Simulation summary

r2SCAN run on amorphous In-Ga oxide (In:Ga = 3:1), In atom (bonded to 5 O; to 6 O without the defect; 2.82 Å from the defect) at interstitial H (charge -1; as a hydroxyl; nearest metals In at 2.4 Å, In at 2.6 Å, In at 2.8 Å, In at 2.8 Å and In at 3.5 Å) (remark: such values missed their lab check, which had only other elements; a learned potential made the glass; it may ionize in a larger cell; metals trap two of the electrons, and in HSE06 such forms are almost never as stable as charge +1; includes a lasting rearrangement of the glass) finished: ¹¹⁵In quadrupolar coupling constant C_Q = 169 MHz, quadrupole asymmetry parameter η = 0.55
LAK on r2SCAN geometries run on a-InGaZnO (In:Ga:Zn = 2:3:1), In atom (bonded to 5 O and 1 H; to 5 O without the defect; 1.96 Å from the defect) at interstitial H (charge -1; as H on metal; nearest metals In at 1.9 Å, In at 2.0 Å, Ga at 2.7 Å, In at 3.1 Å and Zn at 3.2 Å) (remark: such values missed their lab check, which had only other elements; a learned potential made the glass; usually not the lowest form at this charge; includes a lasting rearrangement of the glass) finished: ¹¹⁵In quadrupolar coupling constant C_Q = 170 MHz
r2SCAN run on amorphous In-Zn-O with In:Zn = 2:1, In atom (bonded to 6 O; 2.71 Å from the defect) at interstitial H (charge +1; as a hydroxyl; nearest metals In at 2.6 Å, In at 2.7 Å, In at 2.7 Å, Zn at 2.8 Å and In at 2.9 Å) (remark: such values missed their lab check, which had only other elements; a learned potential made the glass; includes a lasting rearrangement of the glass) finished: ¹¹⁵In quadrupolar coupling constant C_Q = 99 MHz, quadrupole asymmetry parameter η = 0.76
LAK on r2SCAN geometries run on a-InGaZnO (In:Ga:Zn = 2:1:3), In atom (bonded to 5 O; 3.04 Å from the defect) at an O vacancy (charge +2; the missing O was bonded to 2 In and 1 Zn; nearest metals Zn at 2.4 Å, Zn at 2.6 Å, In at 2.7 Å, In at 3.0 Å and In at 3.1 Å) (remark: such values missed their lab check, which had only other elements; a learned potential made the glass) finished: ¹¹⁵In quadrupolar coupling constant C_Q = -180 MHz
HSE06 on r2SCAN geometries run on amorphous In2O3, In atom (bonded to 5 O at 2.07 to 2.24 Å), defect-free, quenched sample 7 (remark: such values missed their lab check, which had only other elements; a learned potential made the glass) finished: ¹¹⁵In quadrupolar coupling constant C_Q = 201 MHz
r2SCAN run on amorphous In-Zn-O with In:Zn = 5:1, In atom (bonded to 5 O at 2.10 to 2.17 Å), defect-free, melt-quenched sample 6 (remark: such values missed their lab check, which had only other elements; a learned potential made the glass) finished: ¹¹⁵In quadrupolar coupling constant C_Q = 283 MHz, quadrupole asymmetry parameter η = 0.45
r2SCAN run on amorphous In-Ga oxide (In:Ga = 1:1), In atom (bonded to 4 O; to 5 O without the defect; 3.89 Å from the defect) at an O vacancy with one H 3.3 Å away (charge -1; as H on metal; the missing O was bonded to 1 In and 2 Ga; the metals nearest to the vacant site are In at 1.5 Å, Ga at 1.7 Å, Ga at 2.7 Å, Ga at 3.5 Å and In at 3.7 Å) (remark: such values missed their lab check, which had only other elements; a learned potential made the glass; metals trap two of the electrons, and in HSE06 such forms are almost never as stable as charge +1) finished: ¹¹⁵In quadrupolar coupling constant C_Q = 267 MHz, quadrupole asymmetry parameter η = 0.41
HSE06 on r2SCAN geometries run on a-InGaZnO (In:Ga:Zn = 4:1:1), In atom (with a share of the trapped electrons; neighbours O at 2.16, 2.18, 2.19 and 2.27 Å; nearest metal In at 2.83 Å; 2.3 Å from the defect) at an O vacancy holding one H (charge -1; as H on metal; the missing O was bonded to 3 In and 1 Zn; nearest metals In at 1.9 Å, Zn at 2.2 Å, In at 2.3 Å, In at 2.5 Å and Ga at 3.2 Å) (remark: such values missed their lab check, which had only other elements; a learned potential made the glass; it may ionize in a larger cell; metals trap two of the electrons, and in HSE06 such forms are almost never as stable as charge +1) finished: ¹¹⁵In quadrupolar coupling constant C_Q = -274 MHz, quadrupole asymmetry parameter η = 0.81
r2SCAN run on a-InGaZnO (In:Ga:Zn = 10:1:1), In atom (bonded to 5 O; 3.64 Å from the defect) at an O vacancy (charge +2; the missing O was bonded to 2 In and 1 Zn; nearest metals Zn at 1.9 Å, In at 2.2 Å, In at 2.3 Å, In at 3.2 Å and In at 3.5 Å) (remark: such values missed their lab check, which had only other elements; a learned potential made the glass) finished: ¹¹⁵In quadrupolar coupling constant C_Q = -152 MHz, quadrupole asymmetry parameter η = 0.33
r2SCAN run on a-InGaZnO (In:Ga:Zn = 5:1:3), In atom (bonded to 6 O at 2.12 to 2.42 Å), defect-free, melt-quenched sample 6 (remark: such values missed their lab check, which had only other elements; a learned potential made the glass) finished: ¹¹⁵In quadrupolar coupling constant C_Q = -159 MHz, quadrupole asymmetry parameter η = 0.51
HSE06 on r2SCAN geometries run on amorphous In-Ga-Zn oxide (In:Ga:Zn = 2:1:2), In atom (bonded to 6 O; 3.58 Å from the defect) at interstitial H (charge -1; as H on metal; nearest metals Zn at 1.7 Å, Ga at 2.0 Å, Zn at 2.0 Å, Ga at 3.1 Å and Zn at 3.2 Å) (remark: such values missed their lab check, which had only other elements; a learned potential made the glass; usually not the lowest form at this charge) finished: ¹¹⁵In quadrupolar coupling constant C_Q = -287 MHz
LAK on r2SCAN geometries run on amorphous In-Ga-O with In:Ga = 1:2, In atom (bonded to 5 O; 2.93 Å from the defect) at interstitial H (charge -1; as a hydroxyl; nearest metals Ga at 2.4 Å, Ga at 2.5 Å, Ga at 2.5 Å, In at 2.9 Å and Ga at 3.2 Å) (remark: such values missed their lab check, which had only other elements; a learned potential made the glass; metals trap two of the electrons, and in HSE06 such forms are almost never as stable as charge +1) finished: ¹¹⁵In quadrupolar coupling constant C_Q = 354 MHz
r2SCAN run on amorphous In-Ga-O with In:Ga = 2:1, In atom (with a share of the trapped electrons; neighbours O at 2.11, 2.13, 2.24 and 2.34 Å; nearest metal Ga at 2.64 Å; 2.55 Å from the defect) at interstitial H (charge -1; as a hydroxyl; nearest metals In at 2.5 Å, Ga at 2.6 Å, In at 2.6 Å, In at 2.7 Å and In at 3.3 Å) (remark: such values missed their lab check, which had only other elements; a learned potential made the glass; metals trap two of the electrons, and in HSE06 such forms are almost never as stable as charge +1) finished: ¹¹⁵In quadrupolar coupling constant C_Q = -232 MHz, quadrupole asymmetry parameter η = 0.38
LAK on r2SCAN geometries run on low-density a-InGaZnO₄ (ρ = 5.24 g/cm³), In atom (bonded to 5 O; 3.12 Å from the defect) at interstitial H (charge +1; as a hydroxyl; nearest metals Ga at 2.4 Å, Ga at 2.6 Å, In at 2.8 Å, In at 3.1 Å and Zn at 3.3 Å) (remark: such values missed their lab check, which had only other elements; a learned potential made the glass; includes a lasting rearrangement of the glass) finished: ¹¹⁵In quadrupolar coupling constant C_Q = 228 MHz
HSE06 on r2SCAN geometries run on a-InGaZnO (In:Ga:Zn = 3:1:1), In atom (bonded to 6 O at 2.12 to 2.30 Å), defect-free, melt-quenched sample 7 (remark: such values missed their lab check, which had only other elements; a learned potential made the glass) finished: ¹¹⁵In quadrupolar coupling constant C_Q = 235 MHz
LAK on r2SCAN geometries run on a-InGaZnO (In:Ga:Zn = 1:4:1), In atom (with a share of the trapped electrons; neighbours O at 2.15, 2.16, 2.23 and 2.32 Å; nearest metal Ga at 2.97 Å; 1.83 Å from the defect) at an O vacancy (charge 0; the missing O was bonded to 1 In and 2 Ga; nearest metals Ga at 1.8 Å, In at 1.8 Å, Ga at 2.6 Å, Ga at 3.3 Å and Ga at 3.3 Å) (remark: such values missed their lab check, which had only other elements; a learned potential made the glass) finished: ¹¹⁵In quadrupolar coupling constant C_Q = -102 MHz, quadrupole asymmetry parameter η = 0.47